Relaxed structures from a DFT study of an O vacancy holding one H in amorphous In-Sn-Zn oxide (In:Sn:Zn = 4:1:1)

They can include metastable forms and reference structures, such as a clean host or a free molecule. Learned potentials proposed many of the starting structures, and made any amorphous part.

A periodic cell (HIn40O89Sn10Zn10, charge +1), relaxed in r2SCAN:
150
Lattice="12.4089 0 0 0 12.4089 0 0 0 12.4089" pbc="T T T"
O 5.38 10.643 0.049
In 9.643 4.481 0.065
O 8.208 6.062 0.195
In 11.485 1.219 0.494
O 1.576 2.264 0.525
In 5.023 0.244 0.722
O 7.28 0.385 0.801
In 5.372 8.42 0.784
In 0.857 10.881 0.917
In 3.155 3.655 1.057
Zn 8.592 7.813 1.233
Sn 2.173 7.948 1.236
O 1.417 4.876 1.289
O 6.47 3.441 1.44
O 2.848 11.69 1.422
O 9.673 10.598 1.469
In 8.191 2.113 1.612
H 11.875 3.059 1.644
O 10.546 7.446 1.585
O 5.596 6.543 1.68
O 4.082 1.836 1.784
O 0.048 0.121 2.009
O 3.772 8.977 1.98
O 7.192 8.993 2.029
In 7.576 11.068 2.009
O 10.036 1.268 2.087
O 9.247 4.161 2.097
In 7.232 5.31 2.056
O 0.698 9.137 2.11
In 2.046 0.99 2.289
O 5.581 11.727 2.682
O 3.615 4.272 3.047
O 2.324 6.778 2.97
In 11.124 8.896 3.009
O 8.345 6.676 3.13
Zn 10.308 12.019 3.14
In 3.674 10.76 3.171
In 11.651 2.346 3.313
In 5.339 2.864 3.28
In 4.426 6.243 3.34
In 1.476 4.632 3.37
O 7.279 1.78 3.524
In 10.111 5.607 3.62
O 1.376 2.435 3.675
O 6.072 4.834 3.86
O 8.348 11.628 3.93
O 11.771 4.312 4.108
In 7.375 8.262 4.102
O 2.15 12.133 4.131
O 11.647 7.087 4.172
O 11.379 10.707 4.155
O 9.509 8.728 4.34
O 2.452 9.326 4.395
O 5.26 7.729 4.573
In 6.243 12.386 4.628
O 4.539 1.543 4.722
In 1.321 7.48 4.745
O 10.643 1.265 4.76
In 8.721 2.389 4.937
O 9.033 4.441 5.035
Zn 2.463 1.367 5.088
O 4.73 10.827 5.087
In 0.864 10.718 5.152
O 1.621 5.41 5.33
In 9.238 10.427 5.534
In 6.993 4.952 5.701
Sn 4.064 9.012 5.653
O 7.279 9.567 5.707
O 6.739 2.847 5.878
Zn 10.782 7.856 5.914
O 0.204 8.751 6.098
In 12.26 4.591 6.204
O 8.04 6.609 6.407
In 4.698 2.697 6.503
O 2.885 7.521 6.46
O 2.673 2.417 6.648
O 6.666 0.192 6.687
O 4.803 4.84 6.697
O 0.404 12.233 6.667
Sn 11.052 1.026 6.817
O 9.357 2.172 6.93
O 2.386 10.283 6.882
O 12.237 2.663 7.008
Zn 2.923 5.623 7.049
O 10.976 6.071 6.984
O 9.804 11.812 6.955
O 9.671 8.896 7.163
O 5.09 9.122 7.341
In 7.468 8.364 7.441
Zn 1.5 8.601 7.517
In 7.434 2.028 7.737
In 5.53 11.155 7.69
Sn 9.228 5.53 7.807
O 7.646 4.34 7.864
O 1.114 4.927 7.968
Sn 1.916 11.819 8.004
O 3.793 0.069 8.111
In 1.544 2.856 8.316
O 5.517 2.603 8.501
In 5.713 5.033 8.64
O 7.371 10.113 8.613
O 6.301 7.161 8.801
In 8.812 11.628 8.816
O 10.909 0.901 8.916
Zn 10.321 8.621 8.926
In 4.322 8.007 8.998
O 10.374 4.354 9.111
O 3.81 5.924 9.08
O 1.094 0.833 9.219
O 9.082 7.004 9.18
O 2.11 8.031 9.245
O 0.828 10.594 9.358
O 8.323 1.24 9.491
In 12.104 5.553 9.541
O 6.066 12.184 9.519
Sn 4.651 1.179 9.707
O 10.421 10.498 9.725
O 3.071 2.522 9.773
O 4.411 9.874 9.827
O 11.783 7.716 9.932
In 9.934 2.483 10.018
Sn 11.875 11.978 10.042
O 6.732 4.973 10.423
Sn 0.982 8.906 10.605
In 6.372 10.218 10.578
O 1.196 4.631 10.674
In 7.611 6.854 10.668
In 2.952 5.702 10.978
O 8.144 11.205 11.049
O 3.648 0.144 11.221
Zn 7.495 0.705 11.229
In 1.998 1.378 11.159
O 5.732 1.68 11.4
O 6.454 8.319 11.449
Zn 3.65 10.612 11.449
O 10.435 0.038 11.51
O 11.256 2.894 11.651
O 11.137 5.625 11.663
O 9.379 8.475 11.72
O 0.572 12.342 11.705
O 8.457 2.856 11.847
In 6.198 3.637 11.794
O 4.19 4.284 11.865
O 11.805 9.723 11.931
Sn 9.824 10.491 11.858
O 2.111 9.701 12.046
O 0.809 7.415 12.132
Sn 11.189 7.581 12.113
Zn 0.284 4.163 12.345
O 3.488 7.251 12.262

A periodic cell (HIn40O89Sn10Zn10, charge +1), relaxed in HSE06:
150
Lattice="12.4089 0 0 0 12.4089 0 0 0 12.4089" pbc="T T T"
In 9.636 4.504 0.056
O 5.394 10.662 0.051
O 8.21 6.079 0.194
In 11.476 1.222 0.499
O 1.593 2.257 0.51
In 5.023 0.26 0.716
O 7.268 0.411 0.789
In 5.379 8.424 0.798
In 0.862 10.877 0.895
In 3.133 3.65 1.075
Zn 8.598 7.844 1.211
Sn 2.179 7.956 1.242
O 1.396 4.84 1.344
O 6.497 3.462 1.435
O 9.62 10.649 1.439
O 2.842 11.694 1.414
In 8.197 2.12 1.603
O 10.546 7.516 1.575
H 11.894 3 1.67
O 5.619 6.558 1.697
O 4.086 1.844 1.782
O 0.054 0.11 1.976
O 3.773 8.995 1.958
O 7.198 9.009 2.041
In 7.551 11.09 2
O 10.027 1.268 2.088
O 9.261 4.183 2.077
In 7.251 5.325 2.063
O 0.713 9.139 2.09
In 2.033 0.984 2.266
O 5.577 11.753 2.668
O 2.341 6.784 2.969
In 11.163 8.864 3.048
O 3.622 4.275 3.053
O 8.366 6.673 3.148
In 3.666 10.762 3.148
Zn 10.287 11.984 3.107
In 11.662 2.322 3.335
In 5.352 2.87 3.261
In 4.436 6.233 3.331
In 1.482 4.611 3.402
O 7.284 1.786 3.516
In 10.117 5.571 3.627
O 1.388 2.419 3.663
O 6.082 4.829 3.862
O 8.323 11.605 3.936
O 11.775 4.282 4.129
In 7.388 8.263 4.081
O 11.412 10.697 4.112
O 2.154 12.126 4.111
O 11.651 7.05 4.156
O 9.534 8.734 4.369
O 2.455 9.316 4.391
O 5.265 7.72 4.555
In 6.217 12.383 4.621
O 4.564 1.568 4.715
In 1.331 7.47 4.738
O 10.639 1.258 4.765
In 8.717 2.359 4.933
O 9.021 4.402 4.995
O 4.737 10.793 5.017
Zn 2.501 1.365 5.054
In 0.871 10.722 5.137
O 1.602 5.408 5.344
In 9.209 10.418 5.546
Sn 4.077 9.001 5.616
In 7.03 4.931 5.687
O 7.283 9.513 5.709
O 6.75 2.85 5.895
Zn 10.775 7.844 5.926
O 0.203 8.73 6.064
In 12.248 4.581 6.221
O 2.895 7.525 6.446
In 4.711 2.707 6.501
O 8.033 6.565 6.462
O 2.698 2.38 6.644
O 6.62 0.183 6.677
O 4.801 4.833 6.716
O 0.378 12.228 6.662
Sn 11.04 1.015 6.816
O 2.347 10.314 6.85
O 9.339 2.137 6.916
O 12.229 2.647 6.992
O 10.936 6.033 6.968
O 9.789 11.799 6.956
Zn 2.918 5.629 7.06
O 9.659 8.877 7.193
O 5.043 9.163 7.325
In 7.486 8.358 7.449
Zn 1.508 8.621 7.486
In 7.428 2.018 7.742
In 5.523 11.16 7.73
O 7.659 4.32 7.909
Sn 9.224 5.52 7.857
O 1.097 4.889 7.99
Sn 1.885 11.817 7.997
O 3.763 0.026 8.158
In 1.544 2.819 8.278
O 5.51 2.572 8.486
In 5.725 5.068 8.621
O 7.362 10.121 8.608
O 6.294 7.193 8.798
In 8.816 11.618 8.822
O 10.913 0.905 8.915
In 4.308 8.028 8.966
Zn 10.307 8.614 8.965
O 10.386 4.353 9.144
O 3.82 5.955 9.088
O 1.085 0.832 9.207
O 9.069 6.982 9.221
O 2.109 8.077 9.228
O 0.814 10.605 9.357
O 8.336 1.233 9.48
O 6.054 12.19 9.539
In 12.117 5.54 9.581
Sn 4.636 1.18 9.704
O 10.423 10.513 9.726
O 3.049 2.508 9.759
O 11.796 7.708 9.94
O 4.451 9.85 9.85
In 9.938 2.472 10.039
Sn 11.871 11.984 10.042
O 6.652 5.009 10.442
Sn 0.983 8.915 10.6
In 6.388 10.212 10.593
O 1.218 4.698 10.718
In 7.581 6.851 10.68
In 2.996 5.706 10.988
O 8.153 11.206 11.032
In 1.996 1.369 11.149
O 3.654 0.162 11.229
Zn 7.466 0.698 11.204
O 5.724 1.702 11.38
Zn 3.666 10.624 11.447
O 10.443 0.046 11.506
O 6.502 8.341 11.498
O 11.255 2.899 11.665
O 11.14 5.648 11.696
O 9.411 8.503 11.707
O 0.567 12.353 11.689
O 8.465 2.89 11.831
In 6.182 3.641 11.8
O 4.18 4.283 11.904
O 11.809 9.746 11.918
Sn 9.828 10.51 11.854
O 2.113 9.715 12.02
O 0.809 7.452 12.142
Sn 11.202 7.607 12.119
O 3.484 7.246 12.286
Zn 0.288 4.178 12.357

A periodic cell (In40O90Sn10Zn10), relaxed in r2SCAN:
150
Lattice="12.4089 0 0 0 12.4089 0 0 0 12.4089" pbc="T T T"
O 5.393 10.665 0.034
O 8.289 6.006 0.287
In 11.445 1.292 0.37
In 9.834 4.492 0.445
O 1.736 2.337 0.534
In 5.05 0.27 0.72
O 7.322 0.376 0.773
In 5.396 8.409 0.767
In 0.879 10.93 0.894
In 3.31 3.684 1.057
O 11.521 3.334 1.195
O 1.64 4.984 1.222
Sn 2.2 7.991 1.216
Zn 8.62 7.812 1.257
O 6.524 3.432 1.425
O 9.657 10.423 1.407
O 2.891 11.709 1.415
O 10.58 7.418 1.538
In 8.22 2.081 1.627
O 5.596 6.521 1.68
O 4.164 1.853 1.829
O 0.091 0.248 1.897
O 3.812 8.992 1.98
O 7.187 8.967 2.049
In 7.611 11.037 1.979
O 10.067 1.231 2.068
In 7.242 5.316 2.103
O 0.717 9.188 2.081
In 2.075 1.038 2.236
O 9.114 4.12 2.435
O 5.634 11.748 2.671
In 11.101 8.957 2.914
O 2.342 6.836 2.969
O 3.66 4.281 3.088
In 3.711 10.785 3.149
In 11.603 2.457 3.156
O 8.365 6.696 3.168
In 5.384 2.869 3.333
In 1.503 4.686 3.294
In 4.424 6.269 3.345
Zn 10.308 12.139 3.286
O 7.317 1.801 3.56
O 1.313 2.499 3.579
In 10.092 5.681 3.794
O 6.098 4.849 3.886
O 8.362 11.631 3.897
O 11.768 4.368 4.055
O 11.668 7.173 4.139
O 11.413 10.749 4.083
O 2.164 12.184 4.087
In 7.371 8.246 4.151
O 9.522 8.759 4.298
O 2.469 9.358 4.376
O 5.253 7.728 4.605
In 6.272 12.386 4.635
O 10.634 1.372 4.7
O 4.547 1.548 4.746
In 1.331 7.512 4.737
Zn 2.439 1.421 5.035
In 8.723 2.542 4.953
O 4.751 10.835 5.046
In 0.887 10.748 5.088
O 1.631 5.43 5.282
O 9.129 4.571 5.374
In 9.212 10.415 5.51
Sn 4.064 9.051 5.667
O 7.27 9.591 5.718
In 6.848 5.02 5.79
O 6.726 2.895 5.888
Zn 10.838 7.939 5.888
O 0.237 8.815 6.088
In 12.293 4.597 6.164
O 7.948 6.696 6.33
In 4.691 2.666 6.55
O 2.885 7.538 6.453
O 2.652 2.453 6.602
O 0.426 12.244 6.591
O 6.632 0.243 6.705
Sn 11.05 1.023 6.747
O 4.788 4.841 6.75
O 9.343 2.158 6.917
O 11.028 6.133 6.885
O 2.444 10.298 6.851
O 9.785 11.826 6.854
O 12.219 2.666 6.968
Zn 2.918 5.644 7.072
O 9.688 8.919 7.137
O 5.098 9.162 7.354
In 7.491 8.392 7.482
Zn 1.514 8.641 7.517
Sn 9.261 5.494 7.605
In 7.442 2.072 7.766
In 5.55 11.195 7.755
O 7.613 4.4 7.856
O 1.129 4.923 7.942
Sn 1.933 11.824 7.956
O 3.804 0.103 8.123
In 1.51 2.845 8.281
O 5.518 2.628 8.539
O 7.4 10.186 8.601
In 5.725 5.076 8.716
O 10.837 0.757 8.815
In 8.91 11.674 8.792
O 6.315 7.201 8.851
Zn 10.351 8.573 8.894
O 10.419 4.334 8.951
O 9.089 6.97 9.04
In 4.339 8.04 9.017
O 1.081 0.815 9.123
O 3.827 5.957 9.115
O 2.144 8.071 9.236
O 0.833 10.575 9.29
O 8.366 1.302 9.518
In 12.097 5.503 9.54
O 6.057 12.233 9.592
O 3.029 2.555 9.74
O 10.453 10.452 9.691
Sn 4.619 1.224 9.761
O 4.449 9.912 9.844
O 11.823 7.678 9.902
In 10.074 2.503 9.992
Sn 11.905 11.988 10.015
O 6.872 4.973 10.431
Sn 0.992 8.925 10.594
In 6.41 10.201 10.591
O 1.229 4.702 10.687
In 7.775 6.846 10.693
O 11.93 2.382 11
In 2.952 5.758 11.024
O 8.179 11.18 11.032
In 1.833 1.487 11.098
Zn 7.495 0.669 11.184
O 3.594 0.255 11.259
O 5.783 1.74 11.418
Zn 3.647 10.708 11.438
O 6.564 8.304 11.481
O 10.477 12.351 11.503
O 11.096 5.556 11.594
O 9.41 8.374 11.617
O 0.662 12.238 11.639
In 6.259 3.694 11.806
O 4.269 4.345 11.824
Sn 9.854 10.41 11.8
O 8.882 2.837 11.948
O 11.82 9.65 11.907
O 2.141 9.713 12.033
O 0.859 7.403 12.111
Sn 11.228 7.505 12.061
O 3.548 7.322 12.249
Zn 0.443 4.088 12.366

A periodic cell (HIn40O89Sn10Zn10, charge -1), relaxed in r2SCAN:
150
Lattice="12.4089 0 0 0 12.4089 0 0 0 12.4089" pbc="T T T"
O 0.563 7.515 0.014
O 5.225 10.617 0.08
In 11.122 1.138 0.305
O 1.665 2.288 0.256
O 8.17 5.941 0.254
In 4.951 0.327 0.664
O 7.209 0.457 0.772
In 5.321 8.372 0.762
In 0.762 10.972 0.77
In 3.184 3.661 0.973
O 1.404 4.81 1.186
Zn 8.614 7.726 1.301
Sn 2.104 8.088 1.332
O 2.743 11.705 1.329
H 11.831 2.996 1.456
O 6.319 3.49 1.595
O 10.143 10.346 1.564
O 5.597 6.496 1.673
In 7.38 10.961 1.719
O 12.35 0.215 1.834
O 3.985 1.864 1.829
In 8.058 2.122 1.788
O 10.575 7.136 1.815
O 3.79 8.98 2.045
In 1.921 1.046 2.084
O 9.934 1.24 2.082
O 7.153 8.885 2.064
In 7.237 5.267 2.192
O 0.697 9.343 2.167
O 5.519 11.781 2.58
O 8.962 3.93 2.934
In 11.118 8.926 2.927
Zn 10.232 11.89 2.882
O 3.589 4.356 2.985
O 2.257 6.842 2.985
In 11.524 2.42 3.139
In 3.643 10.826 3.104
O 8.302 6.663 3.22
In 1.452 4.721 3.261
In 4.388 6.325 3.314
In 5.232 2.927 3.363
O 1.299 2.475 3.538
In 10.17 5.809 3.628
O 7.151 1.778 3.682
O 8.283 11.464 3.654
O 11.776 4.427 3.833
O 6.005 4.881 4.006
O 2.128 12.169 4.007
In 7.376 8.283 4.194
O 11.289 10.802 4.192
O 9.524 8.706 4.299
O 11.713 7.194 4.351
O 2.492 9.355 4.408
In 6.415 12.255 4.506
O 5.247 7.717 4.665
Zn 2.443 1.528 4.83
O 4.449 1.645 4.765
O 10.478 1.641 4.767
In 8.734 2.897 4.823
In 1.395 7.515 4.886
O 4.805 10.825 4.945
In 0.858 10.742 5.007
O 1.564 5.41 5.263
In 9.33 10.468 5.401
O 9.762 4.716 5.681
Sn 4.086 9.118 5.711
O 7.373 9.673 5.772
O 7.01 2.992 6.032
In 12.088 4.664 5.991
In 6.56 5.137 5.959
Zn 10.963 8.058 5.976
O 0.341 8.929 6.13
O 7.933 6.706 6.266
O 0.441 12.285 6.459
O 6.518 0.304 6.609
Sn 11.155 1.073 6.626
O 2.891 7.632 6.574
In 5.008 1.935 6.71
O 0.006 2.716 6.687
O 9.619 12.076 6.674
O 2.674 1.729 6.75
O 4.719 4.717 6.899
O 2.601 10.438 6.872
Zn 3.019 5.759 7.174
O 9.797 9.017 7.155
O 11.25 6.221 7.307
O 9.828 2.436 7.423
O 5.214 9.151 7.355
In 7.583 8.425 7.515
Sn 2.272 12.256 7.506
Sn 9.299 5.647 7.584
Zn 1.556 8.93 7.716
In 5.744 11.142 7.846
O 7.664 4.576 7.932
O 1.307 4.998 7.852
In 7.794 2.43 7.951
O 4.213 0.18 8.09
In 1.642 2.986 8.113
O 5.75 2.596 8.606
O 11.095 0.388 8.724
O 7.519 10.218 8.735
In 8.999 11.801 8.681
In 5.668 4.957 8.833
O 6.321 7.12 8.759
O 8.99 7.166 8.999
Zn 10.468 8.619 8.95
O 0.259 9.747 9.049
In 4.448 8.078 9.122
In 12.203 5.581 9.216
O 3.881 5.975 9.211
O 1.494 12.201 9.29
O 10.251 4.576 9.393
O 2.221 7.965 9.445
O 3.15 2.408 9.543
In 10.69 2.403 9.475
O 8.639 1.35 9.568
O 0.358 2.522 9.633
O 4.532 10.049 9.744
O 10.14 10.424 9.816
O 6.336 12.268 9.783
Sn 4.79 1.202 9.86
Sn 12.048 11.464 9.875
O 11.672 7.447 10.098
O 6.954 4.918 10.473
In 7.62 6.925 10.634
Sn 0.833 8.654 10.709
In 6.425 10.311 10.733
In 1.79 1.368 10.8
O 0.969 5.077 10.837
In 2.859 5.856 11.023
O 3.604 0.22 11.236
O 6.162 8.21 11.267
Zn 3.562 10.665 11.334
Zn 7.908 0.935 11.378
O 0.224 0.107 11.521
O 5.675 1.83 11.534
O 11.026 2.941 11.611
In 9.488 4.468 11.621
O 11.904 10.056 11.642
O 9.824 12.34 11.654
O 4.185 4.417 11.791
In 6.19 3.762 11.949
O 9.577 8.207 11.913
Sn 9.873 10.287 11.945
O 2.046 9.7 11.97
O 7.927 10.393 12.127
O 8.261 2.896 12.161
Sn 11.073 6.776 12.237
Zn 0.351 3.839 12.253
O 3.379 7.307 12.392

A periodic cell (HIn40O89Sn10Zn10, charge -1), relaxed in HSE06:
150
Lattice="12.4089 0 0 0 12.4089 0 0 0 12.4089" pbc="T T T"
O 5.268 10.651 0.083
O 8.185 5.936 0.238
In 11.174 1.144 0.343
O 1.67 2.27 0.256
In 4.965 0.354 0.64
O 7.225 0.495 0.791
In 5.327 8.352 0.776
In 0.774 10.952 0.757
In 3.165 3.641 1.005
O 1.396 4.783 1.207
Zn 8.621 7.728 1.273
Sn 2.109 8.079 1.318
O 2.73 11.705 1.319
H 11.84 2.94 1.482
O 6.333 3.495 1.598
O 10.177 10.339 1.561
O 5.6 6.496 1.699
In 7.335 10.97 1.681
O 12.369 0.18 1.829
O 3.986 1.858 1.831
In 8.077 2.137 1.813
O 10.579 7.135 1.816
O 7.163 8.897 2.049
O 3.78 9 1.998
In 1.913 1.033 2.087
O 9.947 1.241 2.106
O 0.693 9.314 2.131
In 7.239 5.272 2.191
O 5.507 11.809 2.553
In 11.12 8.926 2.925
Zn 10.219 11.867 2.873
O 8.952 3.934 2.951
O 3.583 4.35 3.004
O 2.271 6.841 2.973
In 3.632 10.83 3.069
In 11.52 2.42 3.173
O 8.301 6.661 3.224
In 1.442 4.718 3.271
In 4.39 6.299 3.324
In 5.24 2.925 3.358
O 1.29 2.47 3.532
In 10.168 5.813 3.623
O 8.258 11.429 3.633
O 7.148 1.78 3.694
O 11.761 4.425 3.836
O 6.016 4.865 4.014
O 2.131 12.173 3.998
In 7.375 8.301 4.155
O 11.291 10.791 4.192
O 11.701 7.193 4.339
O 9.527 8.715 4.296
O 2.473 9.357 4.378
In 6.417 12.225 4.463
O 5.243 7.723 4.623
Zn 2.441 1.535 4.832
O 4.434 1.698 4.778
O 10.467 1.669 4.802
In 8.727 2.903 4.834
In 1.381 7.524 4.86
O 4.814 10.773 4.856
In 0.859 10.759 5.009
O 1.519 5.423 5.255
In 9.316 10.462 5.403
O 9.754 4.709 5.698
Sn 4.074 9.108 5.653
O 7.381 9.622 5.768
In 12.066 4.655 5.996
In 6.58 5.115 5.959
Zn 10.951 8.069 5.958
O 7.045 2.983 6.077
O 0.328 8.932 6.097
O 7.936 6.672 6.313
O 0.414 12.31 6.448
O 6.474 0.215 6.544
O 2.883 7.643 6.522
Sn 11.139 1.08 6.648
In 5.041 1.829 6.705
O 12.391 2.726 6.714
O 9.625 12.059 6.682
O 2.649 1.72 6.759
O 2.546 10.482 6.808
O 4.745 4.839 6.91
Zn 2.99 5.784 7.163
O 9.788 8.996 7.165
O 11.243 6.185 7.327
O 5.144 9.181 7.322
O 9.824 2.423 7.477
In 7.599 8.415 7.518
Sn 2.24 12.271 7.501
Sn 9.3 5.644 7.602
Zn 1.518 8.979 7.683
O 1.312 4.983 7.862
In 5.73 11.122 7.865
In 7.803 2.483 8.02
O 7.67 4.59 7.989
O 4.189 0.158 8.072
In 1.635 2.979 8.123
O 5.736 2.562 8.565
O 11.092 0.393 8.737
O 7.523 10.211 8.719
In 8.994 11.796 8.677
In 5.642 5.021 8.816
O 6.295 7.182 8.78
O 8.978 7.145 9.023
In 4.385 8.096 9.046
Zn 10.456 8.63 8.972
O 0.222 9.769 9.051
In 12.21 5.578 9.224
O 3.855 6.012 9.239
O 1.478 12.204 9.279
O 10.267 4.566 9.436
O 2.199 8.038 9.371
O 3.149 2.381 9.538
In 10.71 2.401 9.498
O 8.629 1.322 9.582
O 0.37 2.517 9.65
O 6.291 12.23 9.728
Sn 4.788 1.184 9.84
O 4.564 10 9.779
O 10.13 10.45 9.835
Sn 12.04 11.478 9.887
O 11.687 7.447 10.092
O 6.829 4.942 10.486
In 7.593 6.891 10.625
Sn 0.838 8.666 10.683
In 6.448 10.296 10.733
In 1.804 1.35 10.802
O 0.995 5.091 10.83
In 2.889 5.819 11.057
O 3.614 0.214 11.225
Zn 8.018 0.94 11.438
O 6.282 8.24 11.364
Zn 3.59 10.657 11.355
O 0.242 0.102 11.518
O 5.68 1.815 11.506
O 11.045 2.928 11.633
O 11.915 10.065 11.629
In 9.556 4.478 11.677
O 9.882 12.361 11.691
O 4.177 4.385 11.843
O 9.623 8.243 11.933
O 2.05 9.691 11.945
In 6.188 3.729 11.953
Sn 9.898 10.307 11.959
O 7.961 10.483 12.105
O 8.281 2.931 12.175
Zn 0.382 3.834 12.222
Sn 11.088 6.813 12.24
O 3.381 7.298 12.386
O 0.578 7.52 12.395

A periodic cell (In40O90Sn10Zn10), relaxed in r2SCAN:
150
Lattice="12.4089 0 0 0 12.4089 0 0 0 12.4089" pbc="T T T"
O 8.368 2.855 0.026
O 5.203 10.531 0.035
In 11.133 0.919 0.293
O 1.566 2.072 0.419
In 9.842 4.304 0.42
O 8.255 5.654 0.6
O 1.674 4.762 0.715
In 5.412 8.349 0.749
In 5.06 0.165 0.783
In 0.719 10.832 0.754
O 7.243 0.325 0.861
In 3.294 3.336 0.855
Sn 2.19 8.072 1.227
Zn 8.562 7.536 1.284
O 2.647 11.585 1.443
O 9.996 10.486 1.516
O 10.556 7.352 1.612
O 6.27 3.367 1.715
O 5.652 6.442 1.678
O 12.276 0.016 1.83
In 7.662 10.852 1.795
O 3.976 1.635 1.911
O 10.02 1.352 2.024
In 7.95 1.947 1.964
O 7.22 8.788 2.045
O 3.834 8.905 2.041
O 0.685 9.185 2.052
In 1.804 0.922 2.257
O 11.373 4.516 2.36
In 7.175 5.125 2.41
O 5.616 11.493 2.617
O 3.465 4.249 2.829
In 1.314 4.692 2.804
O 2.228 6.757 2.821
In 11.053 9.034 2.858
Zn 10.431 12.058 3.04
In 3.629 10.746 3.12
O 8.867 3.56 3.232
In 4.321 6.228 3.219
In 11.161 2.645 3.25
O 8.373 6.52 3.268
In 5.091 2.835 3.431
O 0.934 2.561 3.468
In 10.283 5.881 3.638
O 8.441 11.548 3.702
O 6.915 1.523 3.809
O 5.83 4.828 4.067
O 11.682 7.345 4.177
In 7.393 8.168 4.189
O 9.456 8.737 4.2
O 11.348 10.745 4.202
O 2.04 12.309 4.16
O 2.453 9.323 4.359
O 5.244 7.631 4.594
In 6.469 11.867 4.578
O 10.508 1.319 4.676
In 1.335 7.447 4.728
O 1.032 5.293 4.775
O 4.076 1.93 4.914
Zn 2.126 1.773 4.98
In 8.47 2.419 5.002
O 4.684 10.759 4.989
In 0.881 10.758 5.098
In 9.359 10.445 5.402
O 10.116 4.836 5.547
Sn 4.068 8.973 5.65
O 7.302 9.735 5.653
Zn 11.013 8.049 5.943
In 6.462 5.196 5.993
O 6.764 3.033 6.115
O 7.926 6.743 6.122
O 0.36 8.895 6.077
In 12.155 4.632 6.23
O 2.807 7.484 6.355
O 6.414 0.187 6.578
Sn 11.052 1.054 6.646
O 0.321 12.21 6.637
In 4.997 1.867 6.722
O 2.545 10.521 6.818
O 9.613 11.962 6.792
O 2.486 1.836 6.936
O 9.387 2.283 6.884
O 12.273 2.665 6.881
O 9.758 9.019 7.043
O 4.711 4.929 7.06
O 11.342 6.454 7.268
O 5.129 9.067 7.334
Sn 9.413 5.711 7.423
In 7.575 8.446 7.434
Zn 3.059 5.91 7.493
Sn 2.252 12.333 7.51
Zn 1.568 8.957 7.588
O 1.31 4.995 7.696
In 5.611 11.079 7.842
O 7.72 4.734 7.857
In 7.737 2.668 8.068
O 4.203 0.25 8.163
In 1.612 3.081 8.466
O 10.95 0.625 8.735
O 5.693 2.67 8.654
O 6.391 7.154 8.717
O 7.471 10.202 8.69
In 8.783 11.949 8.744
O 10.52 4.409 8.784
Zn 10.486 8.706 8.824
In 5.672 5.037 8.934
O 9.095 7.176 8.858
O 0.2 9.817 8.982
In 12.157 5.676 9.233
O 2.314 8.153 9.207
In 4.563 8.095 9.297
O 1.521 12.206 9.32
O 3.89 6.061 9.41
O 8.675 1.631 9.622
Sn 12.006 11.598 9.583
O 4.589 10.144 9.683
O 3.13 2.374 9.794
In 10.661 2.536 9.757
O 10.152 10.527 9.758
O 6.499 12.332 9.76
Sn 4.866 1.27 9.944
O 0.332 2.357 9.917
O 11.728 7.57 10.008
O 1.268 4.852 10.368
O 7.003 5.013 10.507
In 7.765 6.969 10.507
Sn 0.961 8.712 10.537
In 6.458 10.323 10.711
In 1.811 1.169 10.973
O 6.179 8.179 11.181
O 3.736 0.227 11.344
In 2.907 5.721 11.281
Zn 3.605 10.681 11.298
Zn 7.875 1.044 11.453
O 0.108 12.161 11.471
O 5.885 1.855 11.57
O 11.121 5.429 11.646
O 9.7 12.371 11.578
O 9.316 8.091 11.687
O 4.362 4.316 11.847
O 2.019 9.799 11.829
O 11.117 2.833 11.913
Zn 0.377 3.951 11.886
O 11.701 9.495 11.893
Sn 9.823 10.319 11.855
In 6.426 3.835 12.058
Sn 11.193 7.351 12.108
O 7.906 10.342 12.12
O 0.861 7.363 12.161
O 3.525 7.421 12.265
